Computed values

| crystal | space group | functional | bulk modulus K [GPa] |
|---|---|---|---|
| Y2SnTe | I41/amd | r²SCAN+rVV10 | 60 |
| Ag2HgGeSe2S2 | C2 | r²SCAN+rVV10 | 41 |
| HfCuGa | P63/mmc | r2SCAN meta-GGA | 141 |
| CaPt | R-3m | r²SCAN+rVV10 | 41 |
| Y31ZrAg32 | Im-3m | r2SCAN meta-GGA | 73 |
| ThIrP | I41md | r2SCAN meta-GGA | 175 |
| ordered ScSb0.5P0.5 | P63/mmc | r2SCAN meta-GGA | 85 |
| PbZr4S8 | R-3m | r²SCAN+rVV10 | 46 |